Calculated properties

Compound & Space group & Method & Calculated Eg,dir − Eg,fund (OT hybrid functional) [eV] \\
\hline
ZnBeSi2N4 & Pc, monoclinic & an optimally tuned hybrid (PBE-based, with a spin-orbit correction) & 0.09 \\
SrCaLaBiO6 & Pc, monoclinic & an optimally tuned hybrid (PBE-based, with a spin-orbit correction) & 0.21 \\
SbAsS3 & Pnma, orthorhombic & an optimally tuned hybrid (PBE-based, with a spin-orbit correction) & 0.15 \\
LiBiSi2O6 & C2/c, monoclinic & an optimally tuned hybrid (PBE-based, with a spin-orbit correction) & 0.00 \\
ordered BeSiAs0.5P1.5 & C2, monoclinic & an optimally tuned hybrid (PBE-based, with a spin-orbit correction) & 0.12 \\